With PET-OMat-S (machine-learned potential), we obtain for K2BaCd2Se4 (C2/m) (remark: without LO-TO splitting) an ω_max(Γ) of 190 cm-1.

Calculations on AgIn5 (I4/mcm) (at 2 GPa) with r2SCAN+D3(BJ) yield an average volume per atom of 23.5 Å^3/atom.

Calculations on Zn2CdMgTeSe3 (Pm, monoclinic) with LDA yield a calculated smallest direct gap of 0.274 eV.

Calculations on CuFeZr3 (Fmmm, orthorhombic) with PET-OMat-S (machine-learned potential) (remark: without LO-TO splitting) yield an ω_max(Γ) of 260 cm-1.